At the WC level, Bi2 K1 Li1 O6 in No. 155 (remark: doubtful: it includes the strain energy of another functional's geometry) shows an energy of mixing from LiBiO3 and KBiO3 in the R-3c structure of 66.41 meV/atom.